DFT results

## am-InGaZnO4, In atom (bonded to 4 O at 2.06 to 2.19 Å), melt-quench model no. 6, without defects
r²SCAN results
remark: such values missed their lab check, which had only other elements; a learned potential made the glass; the sign means little, as η is near 1
nuclear quadrupole interaction constant C_Q(¹¹⁵In): -284 MHz
quadrupolar asymmetry parameter ηQ: 0.98